DFT results

A Ga atom (bonded to 4 O; 2.60 Å from the defect) at interstitial H (charge -1; as H on metal; nearest metals Ga at 1.5 Å, Ga at 2.5 Å, Ga at 2.6 Å, Zn at 3.2 Å and Ga at 3.4 Å) in InGaZnO<sub>4</sub> (amorphous, low density, 5.53 g/cm³) was studied in LAK on r²SCAN geometries (remark: such values missed their lab check; a learned potential made the glass; usually not the lowest form at this charge; includes a lasting rearrangement of the glass), where its quadrupole coupling C_Q of ⁷¹Ga equals -9.7 MHz.